Calculated properties

r2SCAN run on amorphous mixed oxide of indium, gallium and zinc in the atomic proportions 1:3:2, Ga atom (bonded to 4 O at 1.81 to 1.89 Å) (the higher in coupling of 2 such), defect-free quenched configuration #7 (remark: such values missed their lab check; a learned potential made the glass; the sign means little, as η is near 1) finished: quadrupole coupling C_Q of ⁷¹Ga = 14.1 MHz, field-gradient asymmetry η = 0.93
HSE06 ΔSCF on r2SCAN geometries run on monoclinic hafnium oxide (space group P21/c), niobium-for-hafnium substitution (NbHf), charge +1, atom: Hf with 7 O at 2.04 to 2.22 Å, 3.9 Å from the defect (remark: such values missed their lab check, which had only other elements; the frozen core may make Hf's shifts 10 to 20% too large) finished: core-level Hf 4f binding-energy shift (relative to the perfect crystal) = 0.30 eV
LDA run on tetragonal (P42/nmc) ZrO2 with Ca on 3.12% of the cation sites and compensating vacancies on 1.56% of the O sites, clamped to the polar phase's (111) plane at 0% biaxial strain, in its own lowest orientation, one quasi-random Zr31CaO63 cell (remark: the same calculation in r2SCAN+rVV10 missed its lab check) finished: mean static permittivity (at fixed strain) = 39.9, static permittivity normal to the film (at fixed strain, with its fourfold axis at about 55° to the film's normal) = 38.0, lowest principal static permittivity (at fixed strain) = 21.4, middle principal static permittivity (at fixed strain) = 48.9, highest principal static permittivity (at fixed strain) = 49.4
r2SCAN run on amorphous InGaZnO4, O atom (bonded to 1 Ga and 3 Zn; 3.35 Å from the defect) at an O vacancy (charge +2; the missing O was bonded to 3 In and 1 Zn; nearest metals In at 2.2 Å, In at 2.4 Å, Zn at 2.5 Å, In at 2.5 Å and Zn at 3.1 Å) (remark: such values missed their lab check; a learned potential made the glass) finished: quadrupole coupling C_Q of ¹⁷O = -2.47 MHz, field-gradient asymmetry η = 0.35
HSE06 on r2SCAN geometries run on amorphous In-Ga-Zn oxide (In:Ga:Zn = 3:1:1), O atom (bonded to 3 In and 1 Zn; 3.28 Å from the defect) at interstitial H (charge +1; as a hydroxyl; nearest metals Ga at 2.5 Å, Zn at 2.6 Å, In at 2.7 Å, In at 2.9 Å and In at 3.1 Å) (remark: such values missed their lab check; a learned potential made the glass) finished: quadrupole coupling C_Q of ¹⁷O = 3.76 MHz
HSE06 run on fcc cesium, after r2SCAN structural relaxation finished: ballistic conductance per area (across the (001) plane) = 0.233 ×10¹⁵ S/m², ballistic conductance per area (across the (110) plane) = 0.242 ×10¹⁵ S/m², ballistic conductance per area (across the (111) plane) = 0.235 ×10¹⁵ S/m²
rev-vdW-DF2//r2SCAN+rVV10 run on TiN(111), with a full layer of O in the places of the next N, after adsorbing 12.9 Cl per nm², reaction Cl(g) → Cl(surface), 0.93 nm² cell (remark: not checked against measurements; a rebuilt layer, which a real surface needn't reach) finished: mean reaction energy (from zero up to this coverage) = -2.59 eV
harmonic transition-state theory on rev-vdW-DF2 run on IrF5(a) + AlH3F(a) → IrHF5(a) + AlH2F(a) on an Ir(111) surface (remark: this method missed its lab check on barriers; a bond is so stretched that an adsorbate may be little more than its pieces; the barrier may be far too high, as the path may not begin at the reactant's lowest pose; no saddle, and the path may rise further) finished: log10 of the forward rate constant in s⁻¹ (200 °C, per site at unit coverages) = -12.3, log10 of the forward rate constant in s⁻¹ (300 °C, per site at unit coverages) = -7.9, log10 of the forward rate constant in s⁻¹ (400 °C, per site at unit coverages) = -4.9, log10 of the backward rate constant in s⁻¹ (300 °C, per site at unit coverages) = -2.1
RPBE//r2SCAN+rVV10 run on (111) surface of cubic bixbyite In2O3, initially clean, following adsorption of 10.1 HF nm⁻², reaction HF(g) → HF(surface, split or whole), cell area 1.78 nm² (remark: not checked against measurements; a rebuilt layer, which a real surface needn't reach) finished: mean reaction energy (from zero up to this coverage) = -0.71 eV, mean reaction energy (from 6.8 per nm² up to this coverage) = -0.38 eV
RPBE//rev-vdW-DF2 run on Mo(PF3)2/β-Mo2N(001) (mixed Mo/N termination) (remark: the same calculation in rev-vdW-DF2 missed its lab check; some starts fell apart, so it may be short-lived) finished: formation energy (against Mo(s), HF(g), PH3(g) and H2(g)) = -1.91 eV
HSE06 on r2SCAN geometries run on amorphous mixed oxide of indium, gallium and zinc in the atomic proportions 10:1:1, In atom (bonded to 5 O; 3.93 Å from the defect) at an O vacancy holding two H (charge +2; as one H on metal and a hydroxyl; the missing O was bonded to 2 In, 1 Ga and 1 Zn; nearest metals In at 2.1 Å, Zn at 2.2 Å, In at 2.2 Å, Ga at 2.4 Å and Ga at 3.7 Å) (remark: such values missed their lab check, which had only other elements; a learned potential made the glass) finished: quadrupole coupling C_Q of ¹¹⁵In = 193 MHz
HSE06 run on quartz (silica) (space group P3221), magnesium–boron complex (MgSi–BSi), charge 0, spin 1/2, about C1 symmetry, nucleus: O with 1 O at 1.33 Å and 1 Si at 1.72 Å, 1.33 Å from the atom with the most spin finished: isotropic ¹⁷O hyperfine coupling a = -31.7 MHz, axial ¹⁷O hyperfine coupling b (A∥ = a + 2b) = -61.2 MHz, quadrupole coupling eQVzz/h of ¹⁷O = -13.7 MHz, field-gradient asymmetry η = 0.35, net spin on the atom (in its Voronoi cell) = 0.328 electrons, net s spin on the atom (in its PAW sphere) = 0.006 electrons
r2SCAN run on wurtzite AlN with 16.7% La on the cation sublattice, (0001) film, +2% biaxial strain, one Al40La8N48 SQS (remark: the same calculation in HSE06 missed its lab check) finished: calculated band gap (counting any defect levels) = 2.81 eV
HSE06 on r2SCAN geometries run on amorphous Ga2O3, Ga atom (with a share of the trapped electrons; neighbours O at 1.86, 1.88 and 1.92 Å; nearest metal Ga at 2.41 Å; 4.73 Å from the defect) at interstitial H (charge -1; as a hydroxyl; nearest metals Ga at 2.4 Å, Ga at 2.5 Å, Ga at 2.5 Å, Ga at 2.6 Å and Ga at 2.9 Å) (remark: such values missed their lab check; a learned potential made the glass; metals trap two of the electrons, and in HSE06 such forms are almost never as stable as charge +1) finished: quadrupole coupling C_Q of ⁷¹Ga = 19.6 MHz, field-gradient asymmetry η = 0.36
r2SCAN run on silicon (Si), bismuth at a substitutional site (BiSi), lowest-energy configuration for each charge state finished: relaxation volume (charge 0) = 13.8 Å³, slope of the formation energy with tensile biaxial strain in the (001) plane (charge 0) = -105 meV/%, slope of the formation energy with tensile strain under uniaxial stress along [110] (charge 0) = -49 meV/%
r2SCAN run on amorphous mixed oxide of indium, gallium and zinc in the atomic proportions 2:1:1, Ga atom (bonded to 4 O; 3.01 Å from the defect) at an O vacancy holding two H (charge +2; as one H on metal and a hydroxyl; the missing O was bonded to 1 In, 1 Ga and 1 Zn; nearest metals Ga at 1.8 Å, Zn at 2.1 Å, In at 2.1 Å, Ga at 3.0 Å and Zn at 3.6 Å) (remark: not checked against measurements; a learned potential made the glass; includes a lasting rearrangement of the glass; without the cell's charged background, about 0.2 eV higher per unit of positive charge; with the core hole its sign may differ) finished: initial-state Ga 1s binding-energy shift (relative to its element's mean in the defect-free film) = 0.44 eV, initial-state Ga 1s binding-energy shift (relative to the same atom without the defect) = 0.03 eV
r2SCAN with semicore states run on a-InZnO (In:Zn = 5:1), In atom (bonded to 5 O at 2.07 to 2.24 Å), defect-free quenched configuration #2 (remark: such values missed their lab check, which had only other elements; a learned potential made the glass) finished: quadrupole coupling C_Q of ¹¹⁵In = 418 MHz
ωB97M-V/C-PCM//B3LYP-D4 with no outer waters run on aqueous equilibrium [Zr(H2O)8]⁴⁺ + Cl⁻ ⇌ [ZrCl(H2O)7]³⁺ + H2O (remark: the same calculation in ωB97M-V/SMD missed its lab check) finished: log10 of the binding constant at 25 °C = 10.2
HSE06 on r2SCAN geometries run on a-GaZnO (Ga:Zn = 1:2), Zn atom (neighbours O at 1.92, 2.00, 2.02 and 2.04 Å; nearest metal Zn at 2.74 Å; 2.19 Å from the defect) at an O vacancy (charge +1; the missing O was bonded to 1 Ga and 3 Zn; nearest metals Zn at 1.6 Å, Zn at 1.9 Å, Zn at 2.2 Å, Ga at 3.2 Å and Zn at 3.2 Å) (remark: a learned potential made the glass; this form is never the stable one in HSE06) finished: net s spin on the atom (in its PAW sphere) = 0.005 electrons, net p spin on the atom (in its PAW sphere) = 0.008 electrons, net d spin on the atom (in its PAW sphere) = 0.012 electrons
ωB97X-D3(BJ) run on gaseous IrCp⁺, doublet, cation of: (cyclopentadienyl)iridium finished: zero-point energy = 2.270 eV
RPBE//rev-vdW-DF2 run on the reaction CHC(C)OH* → CHC(C)O* + H* on Rh(211) (remark: not checked against measurements) finished: reaction energy (each species adsorbed separately) = 0.09 eV
HSE06 ΔSCF on r2SCAN+rVV10 geometries run on amorphous Si3N4 with 4.3 NH2 and 4.3 NH per nm², C atom (bonded to 3 H and N; C-N 1.45 Å; one of 7 alike) of intact adsorbed Zr(NMe2)4, coverage 0.86 per nm² (remark: not checked against measurements; one small patch, and a learned potential made the glass; the surface is metastable, as it has a lower form; partly dissociated, with a bond stretched by over 18%; a bond of the surface opens) finished: core-level C 1s binding-energy shift (relative to C bonded to 3 H and N in gaseous Zr(NMe2)4) = -0.68 eV
ωB97M-V//ωB97X-D3(BJ) run on gas-phase dissociative ionization e⁻ + GeH2(NCMe) → GeH2⁺ (as loosely held pieces) + MeCN + 2 e⁻, NCMe: acetonitrile (remark: not checked against measurements) finished: thermochemical threshold energy at 0 K = 9.37 eV
PBEsol (partly with r2SCAN force constants) + T-matrix and Boltzmann transport run on tetragonal rutile tin dioxide, gold-for-tin substitution (AuSn), direction-averaged, defect charge +1, carrier-phonon scattering not included (remark: the same calculation in r2SCAN missed its lab check on dopants that give free carriers; the defect's scattering is probably a little low) finished: threshold defect concentration (lowering the lattice thermal conductivity at 300 K by 10%) = 5.5e+19 cm⁻³, threshold defect concentration (lowering the lattice thermal conductivity at 300 K by 50%) = 7.8e+20 cm⁻³